| crystal | symmetry | case | theory | maximum site-projected spin moment [μB] |
|---|---|---|---|---|
| InGaCuO4 | R3m | - | DFT-PBE | 0.617 |
| CrF2 | P21/c | (010) surface, 9.3 Å film | DFT-PBEsol | 3.070 |
| cubic ScN | - | neutral V_{Sc} center, 32 atoms/cell | DFT (LDA) | 0.128 |
| SrEuMg4Sb4 | P2/m | - | DFT-PBE | 6.826 |
| ordered In0.5Ga0.25Al0.25P | R3m | neutral P_{Ga} center, 32 atoms/cell | DFT (LDA) | 0.019 |
| CdMnS2 | R3m | - | revPBE | 4.554 |
| Al5GaAs2Sb4 | C2 | neutral V_{Sb} center (next to 3 Al and 1 Ga), 36 atoms/cell | r²SCAN0 | 0.115 |
| ordered NaMnAs0.5Sb0.5 | P4mm | - | DFT-PBEsol | 3.404 |